Simulation summary

| Crystal | Space group | Method | Result |
|---|---|---|---|
| BSc3Se6 | P31m | r²SCAN+rVV10 | volume 22.6 Å³/atom |
| AlMn3O6 | Ia-3 | r²SCAN+U | shear modulus 99 GPa; Young's modulus 254 GPa |